Computed values

Li2BaGeSe2S2 in Fmm2
functional: GGA-PBEsol
static permittivity: 9.8